Calculations on an O atom (bonded to 1 C at 1.41 Å and 1 Si at 1.64 Å with an angle of 133°; bonded to the added C; 0.3 Å into the amorphous SiO2 from the interface) at C on Si's site (charge 0; 0.9 Å into the 4H-SiC from the interface) in a stack of nitrided SiO2 on 4H-SiC(11-20) with HSE06 (remark: one small model of the interface) yield an intrinsic-atomic-orbital (IAO) charge of O (ground state) of -0.66 e.